Calculated properties

Task: estimate the r²SCAN result for a neutral Se vacancy in BaPd2Se3 (P41212) (Se-rich).
Answer: ΔEf 2.24 eV

Q: What does r²SCAN give for a neutral Zn vacancy in BeZnSi2As4 (P2221) (Zn-rich)?
A: The ΔEf is 2.52 eV.

Q: What does r²SCAN give for a neutral K vacancy in CsKSi2 (P23) (K-rich)?
A: The ΔEf is 1.19 eV.

Task: estimate the LDA result for a neutral titanium monovacancy in ScTiPd2Sn2 (P-4m2) (Ti-rich growth conditions).
Answer: ΔEf 2.94 eV

Task: estimate the r²SCAN result for a neutral scandium monovacancy in B2 ScCd (Pm-3m) (Sc-rich growth conditions).
Answer: ΔEf 1.69 eV

Q: What does r²SCAN give for a neutral oxygen monovacancy in LaIn3(BO3)4 (R32) (O-rich growth conditions)?
A: The ΔEf is 5.48 eV.

Q: What does r2SCAN+rVV10 give for a neutral bromine monovacancy in Sr4AsTe2Br (I4/mmm) (Br-rich growth conditions)?
A: The ΔEf is 4.41 eV.

Task: estimate the r2SCAN+U result for a neutral O vacancy in CaCdMn11Al7Si11O44(AsO4) (P1) (O-rich).
Answer: ΔEf 2.09 eV

Task: estimate the r2SCAN+rVV10 result for a neutral sulfur monovacancy in Ac3BiS3 (R3c) (S-rich growth conditions).
Answer: ΔEf 4.77 eV

Q: What does r2SCAN+rVV10 give for a neutral lead monovacancy in Pb7SnTe8 (P-1) (Pb-rich growth conditions)?
A: The ΔEf is 1.48 eV.

Q: What does r²SCAN give for a neutral nitrogen monovacancy in NiWN2 (P6_3/mmc) (N-rich growth conditions)?
A: The ΔEf is 2.08 eV.

Q: What does r²SCAN give for a neutral indium monovacancy in Na12Mg2In8Ge2Se5S19 (Pm) (In-rich growth conditions)?
A: The ΔEf is 4.26 eV.

Q: What does r²SCAN give for a neutral Ge vacancy in Ge5TeS9 (P-4) (Ge-rich)?
A: The ΔEf is 0.95 eV.

Task: estimate the r²SCAN result for a neutral nitrogen monovacancy in wurtzite-derived Zn3MoN4 (N-rich growth conditions).
Answer: ΔEf 2.82 eV

Task: estimate the r²SCAN result for a neutral nitrogen monovacancy in Mn4MoN5 (P6_3/mmc) (N-rich growth conditions).
Answer: ΔEf 0.80 eV

Q: What does r2SCAN+rVV10 give for a neutral Te vacancy in CsLa2CuTeSe3 (Cmcm) (Te-rich)?
A: The ΔEf is 4.37 eV.